Simulation summary

Ca7Mg2N6 (C2/m), T/K = 300 by r2SCAN meta-GGA => third-order force as a percentage of the second-order force for classical thermal displacements 15, 4ph percentage of the scattering rate of heat-carrying modes 24, percentage contribution of tunneling to thermal conductivity 32
lanthanum yttriate (P21/m), T/K = 300 by r2SCAN meta-GGA => third-order force as a percentage of the second-order force for classical thermal displacements 14, 4ph percentage of the scattering rate of heat-carrying modes 5, percentage contribution of tunneling to thermal conductivity 4
Si(SO4)2 (C2/m), T/K = 600 by r²SCAN+rVV10 => third-order force as a percentage of the second-order force for classical thermal displacements 16, 4ph percentage of the scattering rate of heat-carrying modes 36, percentage contribution of tunneling to thermal conductivity 16
Ba2HfO4 (I4/mmm), at 600 K by r2SCAN meta-GGA => third-order force as a percentage of the second-order force for classical thermal displacements 22, 4ph percentage of the scattering rate of heat-carrying modes 23, percentage contribution of tunneling to thermal conductivity 18
RbVCl3 (P63/mmc), T/K = 300 by r²SCAN+U+rVV10 => third-order force as a percentage of the second-order force for classical thermal displacements 24, 4ph percentage of the scattering rate of heat-carrying modes 30, percentage contribution of tunneling to thermal conductivity 13
Ba3Co2RuO9 (Cm), T/K = 600 by r²SCAN+U => third-order force as a percentage of the second-order force for classical thermal displacements 23, 4ph percentage of the scattering rate of heat-carrying modes 11, percentage contribution of tunneling to thermal conductivity 23
MgInCrO4 (P4122), T/K = 300 by r²SCAN+U => third-order force as a percentage of the second-order force for classical thermal displacements 15, 4ph percentage of the scattering rate of heat-carrying modes 3, percentage contribution of tunneling to thermal conductivity 2
CaAl2As2O7 (R32), at 300 K by r2SCAN meta-GGA => third-order force as a percentage of the second-order force for classical thermal displacements 15, 4ph percentage of the scattering rate of heat-carrying modes 10, percentage contribution of tunneling to thermal conductivity 5
CaNbF7 (P21/m), T/K = 300 by r2SCAN meta-GGA => third-order force as a percentage of the second-order force for classical thermal displacements 15, 4ph percentage of the scattering rate of heat-carrying modes 16, percentage contribution of tunneling to thermal conductivity 39
CaGaF5 (C2/c), at 300 K by r2SCAN meta-GGA => third-order force as a percentage of the second-order force for classical thermal displacements 18, 4ph percentage of the scattering rate of heat-carrying modes 32, percentage contribution of tunneling to thermal conductivity 25
AgAlGeO4 (I-4), T/K = 600 by r2SCAN meta-GGA => third-order force as a percentage of the second-order force for classical thermal displacements 22, 4ph percentage of the scattering rate of heat-carrying modes 25, percentage contribution of tunneling to thermal conductivity 26
rubidium cadmium tribromide (Pnma), T/K = 300 by r²SCAN+rVV10 => third-order force as a percentage of the second-order force for classical thermal displacements 28, 4ph percentage of the scattering rate of heat-carrying modes 11, percentage contribution of tunneling to thermal conductivity 27
spinel zinc indate (Fd-3m), T/K = 300 by r2SCAN meta-GGA => third-order force as a percentage of the second-order force for classical thermal displacements 17, 4ph percentage of the scattering rate of heat-carrying modes 6, percentage contribution of tunneling to thermal conductivity 2
Mo2TeSeS2 (P3m1), T/K = 300 by r²SCAN+rVV10 => third-order force as a percentage of the second-order force for classical thermal displacements 13, 4ph percentage of the scattering rate of heat-carrying modes 2, percentage contribution of tunneling to thermal conductivity 0.00
beta-Ca3Al2N4, T/K = 300 by r2SCAN meta-GGA => third-order force as a percentage of the second-order force for classical thermal displacements 14, 4ph percentage of the scattering rate of heat-carrying modes 9, percentage contribution of tunneling to thermal conductivity 10
Bi4SnTe7 (P-3m1), at 300 K by r²SCAN+rVV10 => third-order force as a percentage of the second-order force for classical thermal displacements 22, 4ph percentage of the scattering rate of heat-carrying modes 8, percentage contribution of tunneling to thermal conductivity 14
ZnSnTeO6 (P321), at 300 K by r2SCAN meta-GGA => third-order force as a percentage of the second-order force for classical thermal displacements 13, 4ph percentage of the scattering rate of heat-carrying modes 8, percentage contribution of tunneling to thermal conductivity 7
CaMn2Bi2 (P21/m), T/K = 300 by r2SCAN meta-GGA => third-order force as a percentage of the second-order force for classical thermal displacements 24, 4ph percentage of the scattering rate of heat-carrying modes 18, percentage contribution of tunneling to thermal conductivity 9
CaTaSbO6 (P-31c), T/K = 600 by r2SCAN meta-GGA => third-order force as a percentage of the second-order force for classical thermal displacements 20, 4ph percentage of the scattering rate of heat-carrying modes 10, percentage contribution of tunneling to thermal conductivity 14
Cu4CdZnSn2S8 (P-42m), at 300 K by r2SCAN meta-GGA => third-order force as a percentage of the second-order force for classical thermal displacements 22, 4ph percentage of the scattering rate of heat-carrying modes 20, percentage contribution of tunneling to thermal conductivity 3
Mg2AlO2(BO3) (Pbam), T/K = 600 by r2SCAN meta-GGA => third-order force as a percentage of the second-order force for classical thermal displacements 17, 4ph percentage of the scattering rate of heat-carrying modes 10, percentage contribution of tunneling to thermal conductivity 16
Mg14CoVO16 (P4/mmm), T/K = 300 by r²SCAN+U => third-order force as a percentage of the second-order force for classical thermal displacements 13, 4ph percentage of the scattering rate of heat-carrying modes 5
La3Sc5O12 (Ia-3d), at 300 K by r2SCAN meta-GGA => third-order force as a percentage of the second-order force for classical thermal displacements 15, 4ph percentage of the scattering rate of heat-carrying modes 4, percentage contribution of tunneling to thermal conductivity 23
Sr5Br8Cl2 (P4/n), T/K = 300 by r²SCAN+rVV10 => third-order force as a percentage of the second-order force for classical thermal displacements 23, 4ph percentage of the scattering rate of heat-carrying modes 8, percentage contribution of tunneling to thermal conductivity 33